Compound, Space group, System, Functional, Remark, Result
Cu2BeGeTe4, I-4, temperature: 300, Boltzmann equation in the hybrid HSE06, -, "average lattice thermal conductivity at 300 K from the Boltzmann transport equation (HSE06) 9.84 W m-1 K-1; phonon thermal conductivity κph in the direction where it is lowest, from the Boltzmann equation with HSE06 at 300 K 9.81 W m-1 K-1; κL,max/κL,min at 300 K (HSE06, BTE) 1.01; avg. phonon linewidth/frequency (300 K, BTE, HSE06) 1.12 %; κC/(κP + κC) at 300 K (phonon BTE, HSE06) 0.69 %"
Cd4RbAs3, R-3m, -, r²SCAN+rVV10, -, shear modulus 22 GPa; Young modulus 56 GPa
Ti2O(PO4)2, C2/m, -, DFT (r2SCAN), -, electronic dielectric permittivity εel (r2SCAN meta-GGA) 4.21
GaInCu2S4, I-4, -, r²SCANh, -, static dielectric constant κ 9.4
GaAu3Ag4, I4/mmm, -, r²SCAN+rVV10, -, shear modulus 31 GPa; Young modulus 85 GPa
Ga3ZnTi5, P63/mcm, -, "r²SCAN, from the Fermi surface", -, mean intraband plasma frequency 1.98 eV
BeK4P2, R-3m, -, r²SCAN+rVV10, -, enthalpy of formation -0.52 eV per atom
HfTeS, P3m1, -, r²SCAN+rVV10, -, ρ_calc 7.05 g/cc; energy above the convex hull of competing phases 20 meV/atom; E_coh 5.46 eV per atom; density of states at the Fermi level 0.04 per eV per atom
MoTi4Te4, I4/m, -, DFT-PBEsol, -, shear modulus 46 GPa; Young modulus 115 GPa
InAuZr, F-43m, (331)-oriented surface, r²SCAN+rVV10, may be polar, surface formation energy 1.92 J m⁻²
SrGeTeO6, P312, (2-1-12)-oriented surface, DFT (r2SCAN), -, ionization potential (IP) 6.66 eV
ZnAl2GeN4, Pmn21, (230) surface, r²SCAN+rVV10, -, surface formation energy 2.34 J m⁻²